First-principles data

[r2SCAN+rVV10] InGaZnO4 (amorphous, bare surface), Cl atom (bonded to Ga of the surface) of reacted Si2Cl6 (split into Cl5Si2 (on O and Zn) and Cl (on Ga)), θ = 0.86 nm⁻² (remark: one small patch, and a learned potential made the glass; other products may be lower): Cl(adsorbate)-Ga(surface) bond distance = 2.14 Å, height relative to the topmost heavy atom of the surface before adsorption = 0.8 Å